Calculated properties

4H-SiC (P63mc), Zn on Si's site, 4H polytype, charge 0, spin 1, on the hexagonal site of Si, about Cs symmetry, nucleus: C with 3 Si at 1.85 to 1.87 Å and 1 Zn at 2.12 Å, with the most spin by PBEsol on HSE06 geometries → A_iso(¹³C) 11.3 MHz, anisotropic ¹³C HFC A_aniso (A∥ = A_iso + 2A_aniso) 12.6 MHz, spin density integrated over the atom's Voronoi cell 0.294 electrons